Within r²SCAN, zinc blende MgSe (space group F-43m, no. 216) (-1.5% biaxial strain parallel to (001)) is found to have a volume of 26.0 Å³ per atom.

wurtzite SiGe (space group P63mc) (-1.2% biaxial strain in the (0001) plane) was studied in r²SCAN, where its out-of-plane strain normal to (0001) equals 0.323 %.

Ba2ZnSeO6 (space group Fm-3m) was studied in r²SCAN, where its lowest zone-centre optic mode frequency (negative when imaginary) equals 127.5 cm⁻¹.

BaRaCaSO6 (space group F-43m, no. 216) was studied in PBEsol, where its bulk modulus K equals 129 GPa.